compound & system & functional & result \\
\hline
the gas-phase insertion MoH2Cp2 + SiH2 → MoH(SiH3)Cp2 & - & ωB97X-D3(BJ) & Mo-H distance (reacting bond in the first reactant) 1.67 Å; Mo-H Mayer bond order (reacting bond in the first reactant) 0.84; Hirshfeld charge on the Mo in the first reactant 0.35 e \\
transition state of the gas-phase reaction MoH2Cp2 + HOSiH2OSiH2OH → MoH(OSiH2OSiH2OH)Cp2 + H2 & singlet path; second reactant: a molecular model of a pair of neighbouring silanols; surface modeled: silica & ωB97X-D3(BJ) & Mo-H distance (breaking bond) 2.41 Å; Mo-H Mayer bond order (breaking bond) 0.20; H-O distance (breaking bond) 1.89 Å; H-O Mayer bond order (breaking bond) 0.00; Mo-O distance (forming bond) 2.79 Å; Mo-O Mayer bond order (forming bond) 0.15 \\